DFT results

At the r2SCAN level, cleavage fracture along a (01-12) sheet of H_i defects in Al2O3 (aluminum(III) oxide) (R-3c) (corundum-type structure, 2.05 H per nm² or 1 per 2 primitive cells of the plane, neutral cell, cut between atomic planes 1.35 Å apart, with O outermost on both sides) shows a rigid decohesion energy at an opening of 0.25 Å of 0.562 J/m2, a rigid decohesion energy at an opening of 0.4 Å of 1.143 J/m2, a rigid decohesion energy at an opening of 0.45 Å of 1.343 J/m2, a rigid decohesion energy at an opening of 0.65 Å of 2.100 J/m2, a rigid decohesion energy at an opening of 0.9 Å of 2.872 J/m2 and a rigid decohesion energy at an opening of 1.4 Å of 3.817 J/m2.

At the r2SCAN level, decohesion between adjacent (100) planes in TaP (tantalum monophosphide) (I4_1md) (NbAs-type structure, a cut that shares one atomic plane's atoms between the two sides, with P outermost on one side and Ta and P on the other) (remark: r2SCAN probably overstates the clean faces' magnetism) shows a rigid decohesion energy at an opening of 0.15 Å of 0.165 J/m2, a rigid decohesion energy at an opening of 0.3 Å of 0.576 J/m2, a rigid decohesion energy at an opening of 0.45 Å of 1.133 J/m2, a rigid decohesion energy at an opening of 0.6 Å of 1.757 J/m2, a rigid decohesion energy at an opening of 0.8 Å of 2.608 J/m2 and a rigid decohesion energy at an opening of 1.05 Å of 3.569 J/m2.

At the r2SCAN level, cleavage fracture on a (10-10) plane decorated with S_N substitutional defects in AlN (aluminium nitride) (P6_3mc) (wurtzite, 1.62 S atoms/nm² (1 per 4 primitive surface cells), charge-neutral supercell, cleaved across an interlayer spacing of 1.79 Å, both faces terminated by Al and N) shows a rigid decohesion energy at an opening of 0.25 Å of 0.532 J/m2, a rigid decohesion energy at an opening of 0.45 Å of 1.303 J/m2, a rigid decohesion energy at an opening of 0.65 Å of 2.091 J/m2, a rigid decohesion energy at an opening of 0.9 Å of 2.943 J/m2, a rigid decohesion energy at an opening of 1.4 Å of 4.061 J/m2 and a rigid decohesion energy at an opening of 2.2 Å of 4.752 J/m2.

At the r2SCAN level, cleavage fracture on a (111) plane decorated with In_Si substitutional defects in CoSi2 (cobalt disilicide) (Fm-3m) (fluorite lattice, In sheet at 2.05 per nm² = 1 per 4 2D primitive cells, neutral cell, interplanar spacing at the cut 1.53 Å, Si termination on both cleaved faces) shows a rigid decohesion energy at an opening of 0.25 Å of 0.353 J/m2, a rigid decohesion energy at an opening of 0.45 Å of 0.864 J/m2, a rigid decohesion energy at an opening of 0.65 Å of 1.376 J/m2, a rigid decohesion energy at an opening of 0.9 Å of 1.926 J/m2, a rigid decohesion energy at an opening of 1.4 Å of 2.618 J/m2 and a rigid decohesion energy at an opening of 2.2 Å of 2.954 J/m2.

At the r2SCAN level, cleavage fracture on a (100) plane decorated with In_Mo substitutional defects in Mo (molybdenum) (Im-3m) (2.52 In atoms/nm² (1 per 4 primitive surface cells), charge-neutral supercell, cleaved between atomic layers 1.58 Å apart) (remark: r2SCAN probably overstates the clean faces' magnetism) shows an ideal work of separation (rigid, fully separated) of 6.437 J/m2.

At the r2SCAN level, decohesion between adjacent (100) planes in CuZn (Pm-3m) (cleavage between adjacent Zn and Cu planes spaced 1.46 Å apart) shows a rigid decohesion energy at an opening of 0.15 Å of 0.073 J/m2, a rigid decohesion energy at an opening of 0.3 Å of 0.254 J/m2, a rigid decohesion energy at an opening of 0.45 Å of 0.506 J/m2, a rigid decohesion energy at an opening of 0.6 Å of 0.779 J/m2, a rigid decohesion energy at an opening of 0.7 Å of 0.968 J/m2 and a rigid decohesion energy at an opening of 0.8 Å of 1.157 J/m2.

At the r2SCAN level, cleavage fracture on a (100) plane decorated with Ti_Cu substitutional defects in Cu (copper) (Fm-3m) (3.92 Ti atoms/nm² (1 per 4 primitive surface cells), charge-neutral supercell, cleaved between atomic layers 1.79 Å apart) shows an ideal work of separation (rigid, fully separated) of 3.709 J/m2.

At the r2SCAN level, decohesion between adjacent (100) planes in Pt3Ti (Pm-3m) (L1₂ structure, cleaved between planes 1.96 Å apart, mixed Pt–Ti termination on one face and pure Pt on the other) shows a rigid decohesion energy at an opening of 0.15 Å of 0.146 J/m2, a rigid decohesion energy at an opening of 0.3 Å of 0.504 J/m2, a rigid decohesion energy at an opening of 0.45 Å of 0.978 J/m2, a rigid decohesion energy at an opening of 0.6 Å of 1.497 J/m2, a rigid decohesion energy at an opening of 0.8 Å of 2.179 J/m2 and a rigid decohesion energy at an opening of 1.05 Å of 2.925 J/m2.

According to r2SCAN, decohesion between adjacent (100) planes in ZrO2 (zirconium(IV) oxide) (P4_2/nmc) (tetragonal phase, cleaved across a 1.80 Å interplanar gap, both faces terminated by mixed Zr and O layers) has a rigid decohesion energy at an opening of 0.15 Å of 0.170 J/m2, a rigid decohesion energy at an opening of 0.3 Å of 0.559 J/m2, a rigid decohesion energy at an opening of 0.45 Å of 1.039 J/m2, a rigid decohesion energy at an opening of 0.49 Å of 1.172 J/m2, a rigid decohesion energy at an opening of 0.6 Å of 1.535 J/m2 and a rigid decohesion energy at an opening of 0.8 Å of 2.150 J/m2.

At the r2SCAN level, decohesion between adjacent (100) planes in PbSe (lead monoselenide) (Fm-3m) (cleavage across an interplanar gap of 3.09 Å, exposing Pb and Se atoms on each side) shows a rigid decohesion energy at an opening of 0.15 Å of 0.025 J/m2, a rigid decohesion energy at an opening of 0.3 Å of 0.078 J/m2, a rigid decohesion energy at an opening of 0.45 Å of 0.143 J/m2, a rigid decohesion energy at an opening of 0.6 Å of 0.209 J/m2, a rigid decohesion energy at an opening of 0.8 Å of 0.290 J/m2 and a rigid decohesion energy at an opening of 1.05 Å of 0.374 J/m2.

At the r2SCAN level, decohesion between adjacent (0001) planes in MoC (molybdenum monocarbide) (P-6m2) (WC structure, interlayer spacing of 1.41 Å at the cleavage plane before separation, one face Mo-terminated and the other C-terminated) shows a rigid decohesion energy at an opening of 1.05 Å of 7.372 J/m2, a rigid decohesion energy at an opening of 1.4 Å of 9.198 J/m2, a rigid decohesion energy at an opening of 1.9 Å of 10.566 J/m2, a rigid decohesion energy at an opening of 2.6 Å of 11.280 J/m2, a rigid decohesion energy at an opening of 3.6 Å of 11.542 J/m2 and an ideal work of separation (rigid, fully separated) of 11.637 J/m2.

At the PBEsol level, cleavage fracture along a (0001) sheet of F_i defects in Co (cobalt metal) (P6_3/mmc) (4.78 F atoms/nm² (1 per 4 primitive surface cells), charge-neutral supercell, cleaved between atomic layers 1.98 Å apart) shows a rigid decohesion energy at an opening of 2.2 Å of 1.768 J/m2 and an ideal work of separation (rigid, fully separated) of 1.895 J/m2.

According to r2SCAN, cleavage through a sheet of Ge on Si sites in the (111) plane of Si (Fd-3m) (3.9 Ge per nm² or 1 per 2 primitive cells of the plane, neutral cell, cut between atomic planes 2.36 Å apart) has a rigid decohesion energy at an opening of 0.25 Å of 0.244 J/m2, a rigid decohesion energy at an opening of 0.45 Å of 0.627 J/m2, a rigid decohesion energy at an opening of 0.6 Å of 0.947 J/m2, a rigid decohesion energy at an opening of 0.65 Å of 1.055 J/m2, a rigid decohesion energy at an opening of 0.9 Å of 1.576 J/m2 and a rigid decohesion energy at an opening of 1.4 Å of 2.436 J/m2.

At the r2SCAN level, decohesion between adjacent (0001) planes in Sb (elemental antimony) (R-3m) (A7 structure, cleaved between atomic layers separated by 2.37 Å) shows a rigid decohesion energy at an opening of 0.15 Å of 0.008 J/m2, a rigid decohesion energy at an opening of 0.3 Å of 0.025 J/m2, a rigid decohesion energy at an opening of 0.45 Å of 0.048 J/m2, a rigid decohesion energy at an opening of 0.6 Å of 0.071 J/m2, a rigid decohesion energy at an opening of 0.73 Å of 0.091 J/m2 and a rigid decohesion energy at an opening of 0.8 Å of 0.101 J/m2.

According to r2SCAN, cleavage fracture on a (111) plane decorated with Ti_Ir substitutional defects in Ir (iridium) (Fm-3m) (3.91 Ti atoms/nm² (1 per 4 primitive surface cells), charge-neutral supercell, cleaved between atomic layers 2.22 Å apart) has a rigid decohesion energy at an opening of 0.25 Å of 0.552 J/m2, a rigid decohesion energy at an opening of 0.45 Å of 1.371 J/m2, a rigid decohesion energy at an opening of 0.65 Å of 2.215 J/m2, a rigid decohesion energy at an opening of 0.9 Å of 3.129 J/m2, a rigid decohesion energy at an opening of 1.4 Å of 4.351 J/m2 and a rigid decohesion energy at an opening of 2.2 Å of 5.143 J/m2.

At the r2SCAN level, decohesion between adjacent (111) planes in PbTe (lead monotelluride) (Fm-3m) (cleavage between adjacent Te and Pb planes spaced 1.89 Å apart) (remark: may depend on the slab's thickness) shows an ideal work of separation (rigid, fully separated) of 2.121 J/m2.